Simulation summary

Compound & Symmetry & System & Functional & Remark & Ionization potential [eV] \\
\hline
Zn$_{2}$KCsAs$_{2}$ & P$\bar{3}$m1 & (11$\bar{2}$0) slab, 8.4 Å thick film & HSE & - & 3.8 \\
gadolinium oxytelluride (Gd$_{2}$O$_{2}$Te) & I4/mmm & (101) slab, 3.7 Å thick film & PBEsol+SOC & - & 3.4 \\
Cu$_{2}$SiO$_{3}$ & Cmc2$_{1}$ & (110) slab, 4.7 Å thick film & DFT-LDA & - & 6.2 \\
KNa2VO4 & I-42m & (100) surface, 8.6 Å film & GGA-PBEsol & - & 6.2 \\
Pb5Se4Te & Immm & (010) surface, 9.3 Å film & GGA-PBEsol & - & 4.5 \\
Zr2N2O & I4/mmm & (100) surface, 10.0 Å film & DFT-LDA & - & 5.0 \\
Cs$_{3}$F$_{2}$Cl & P$\bar{3}$m1 & (10$\bar{1}$0) slab, 11.4 Å thick film & optB88-vdW & - & 5.5 \\
InKO$_{2}$ & P6$_{3}$/mmc & (11$\bar{2}$0) slab, 8.3 Å thick film & r²SCAN & - & 4.3 \\
SrCuAs & - & (11-20) film, about 8 Å thick (on the ordered crystal's own axes) & HISS & doubtful: this k-mesh is coarse for a metal & 3.7 \\
ZrIn$_{2}$Cl$_{6}$ & C2/m & (001) slab, 5.7 Å thick film & GGA-PBEsol & - & 6.6 \\
Cd$_{4}$AsSe$_{2}$I & I$\bar{4}$2m & (100) slab, 15.6 Å thick film & r²SCAN & - & 5.2 \\
Sc$_{2}$KRbAs$_{2}$O & I4mm & (100) slab, 4.3 Å thick film & HSE12s & - & 2.5 \\
SnCdTlKTe$_{4}$ & I222 & (010) slab, 16.8 Å thick film & HISS & - & 6.3 \\
Mg2TaN3 & Cmc21 & (100) surface, 10.1 Å film & GGA-PBEsol & - & 4.8 \\
Ga$_{4}$Se$_{3}$S & Cm & 2D sheet, 1-layer & PBEsol+D3 & doubtful & 6.0 \\
HgCaO$_{2}$ & P6$_{3}$/mmc & (11$\bar{2}$0) slab, 8.9 Å thick film & r²SCAN & - & 4.8 \\
HgCd$_{2}$Te$_{3}$ & - & (100) surface slab, ~14 Å thick ({11-20} of the parent hexagonal lattice), outermost Te replaced by Se & GGA-PBEsol & - & 5.4 \\
germanium monosulfide (GeS) & - & 2D sheet & rMS-RPBEl & doubtful & 6.5 \\
H2Cd2O3 & P-3m1 & sheet, 1 layer & HISS & - & 5.1 \\
AlCd$_{2}$AgS$_{4}$ & I$\bar{4}$2m & (100) slab, 14.3 Å thick film & r2SCAN+D3(BJ)-ATM & - & 6.6 \\
SnHgS & P2$_{1}$/m & (010) slab, 9.9 Å thick film & GGA-PBEsol & - & 4.2 \\
InAsS3 & - & neutral S vacancy (next to 1 As and 2 In) in a sheet, 20-atom cell & SCAN & doubtful & 5.7 \\
MoW$_{2}$Ta$_{2}$S$_{10}$ & - & 2D sheet & rev-vdW-DF2 & - & 5.9 \\
Al$_{2}$Te$_{5}$ & C2/m & 2D sheet, 2 layers thick & vdW-DF-C09 & - & 4.8 \\
ZnHgMgTe$_{3}$ & Cm & (010) slab, 4.5 Å thick film & HSEsol & - & 6.0 \\
cadmium cyanamide (CdCN$_{2}$) & R$\bar{3}$m & (11$\bar{2}$0) slab, 5.3 Å thick film & HSE & - & 5.6 \\
Rb$_{2}$Se$_{5}$ & C2/m & (010) slab, 21.2 Å thick film & GGA-PBEsol & - & 4.4 \\
Ca3Zn2As4 & C2/m & (010) surface, 6.2 Å film & HSE & - & 3.5 \\
CdBeSe$_{2}$ & Pmn2$_{1}$ & (100) slab, 5.8 Å thick film & mTASK & - & 6.1 \\
Ge4Si & I41/amd & (101) surface, 11.8 Å film, hydrogen-capped & HISS & - & 4.9 \\
powellite (calcium molybdate) & - & (001) slab, 5.7 Å thick film & GGA-PBEsol & - & 7.4 \\
GaIn$_{2}$PSb$_{2}$ & I$\bar{4}$m2 & (100) slab, 10.9 Å thick film & r²SCAN & - & 4.7 \\